Calculated properties

compound & space group & system & functional & work function [eV] \\
\hline
LaSi5(010) surface & C2/m & LaSi5 termination above LaSi5 & r2SCAN & 4.1 \\
Pd3In(100) surface & Pm-3m & PdIn termination above 2 Pd & r2SCAN & 4.5 \\